At the r2SCAN-D4//ωB97X-D3(BJ) level, the gas-phase dissociation GeCl2(NEtMe) → GeCl(NEtMe) + Cl (remark: not checked against measurements) shows a bond dissociation energy at 0 K of 2.21 eV.

At the PBE0-D3(BJ) level, gaseous GaMe2(SiCl3) shows a dipole moment of 3.27 D, a HOMO energy of -7.48 eV, a computed HOMO-LUMO gap of 5.55 eV, a zero-point energy of 203.0 kJ/mol, a standard entropy at 298 K of 487 J/(mol K) and a harmonic wavenumber of the strongest infrared band of 555 cm-1.

At the r2SCAN+rVV10 level, the reaction MoO2Br2 → MoO2Br2* (in which the surface's Si-N bond parts) at a full inhibitor layer of acetylacetone (enol) (bound by Hacac + NH2* → C5H7O2* + NH3; 3.4 per nm²), less one molecule per cell, on amorphous Si3N4 with 4.3 NH2 and 4.3 NH per nm² (1.16 nm² cell) (remark: an unconfirmed saddle; one patch of a glass that a learned potential made; the slab has a lower form) shows a Bader charge of the reacting Si atom at the transition state of 3.11 e, a Bader charge of the reacting N atom at the transition state of -1.29 e, a Bader charge of the reacting Mo atom at the transition state of 2.40 e and a Bader charge of the reacting O atom at the transition state of -1.20 e.

According to RPBE on r2SCAN+rVV10 geometries, one Cr atom on free-standing pristine monolayer 1T-ZrS2 (remark: the same calculation in r2SCAN+rVV10 missed its lab check; may not be converged) has an energy relative to the free atom (at the transition state for passing through) of 0.07 eV.

According to r2SCAN+rVV10, Os on W's site in free-standing monolayer 2H-WS2 (remark: such values missed their lab check) has a transition level above valence band (0/-1) of 2.09 eV, a transition level below conduction band (0/-1) of -0.11 eV and a transition level relative to the vacuum level (0/-1) of -3.86 eV.

At the LAK + Landauer transport level, Al segregated at the fcc Cu Σ5 (310)[001] symmetric tilt GB (occupying Cu lattice sites, 2.47 solutes per nm²) (remark: the same calculation in r2SCAN missed its lab check on pure metals' clean boundaries; the functionals differ widely on the added resistance; may not be converged) shows a specific resistance added to the clean boundary's of 0.005 fΩ m², a specific resistance of 0.162 fΩ m², a mean electron reflection probability of 15.6 % and a Landauer conductance per area of 0.9640 ×10¹⁵ S/m².

According to r2SCAN with semicore states, an O atom (bonded to 3 Ga at 1.84 to 2.15 Å) in amorphous Ga₂O₃ (a-Ga₂O₃) (non-defective cell, melt-quench realization 4) (remark: such values missed their lab check; a learned potential made the glass) has a quadrupole coupling C_Q of ¹⁷O of 4.23 MHz.

At the DFT-HSE06 level, O vacancy in the vicinity of the a-In₃GaZn₂O₈/a-Al₂O₃ interface (within a-Al₂O₃, 2.1 Å beyond interface 2, first shell of 2 Al) (remark: one site in one model; not converged with the cell's size; a lower structure may be missing; this method missed its lab check) shows an effective correlation energy U (charge +1) of -1.48 eV.